Q: What does r2SCAN meta-GGA give for tetragonal Pt₅GaP in P4/mmm (uniaxial strain ε = -1.5% along [110])?
A: The cell parameter a is 3.890 Å, the unit-cell parameter c is 6.927 Å, the crystal density is 17.05 g/cm³, the mean NN distance is 2.511 Å, the distance from platinum to the closest atom in its first coordination shell is 2.426 Å and the maximum first-shell bond length around platinum is 2.800 Å.
Measurements on unstrained Pt5GaP (tetragonal, P4/mmm) find a = 3.897, c = 6.651 Å.

Task: estimate the r2SCAN+rVV10 result for monoclinic ZrSn₂S₂Se₄ in C2/m.
Answer: cell parameter a 14.15 Å, b 3.757 Å, unit-cell parameter c 8.851 Å, crystal density 5.173 g/cm³, mean NN distance 2.641 Å and cell angle beta (conventional cell) 104.8 deg